According to optB88-vdW, rock-salt YSe in Fm-3m has a density of states within about 0.2 eV of the Fermi energy of 0.514 states/eV per atom and an average vF of 8.264 10⁵ m/s.

According to LDA, As₄S₃Se₃ in Cm (under biaxial strain of -2.25% in the (100) plane, other dimensions fixed) has a computed band gap of 0.48 eV. Experimentally, unstrained As4S3Se3 (amorphous) has an optical gap of 2.0 eV.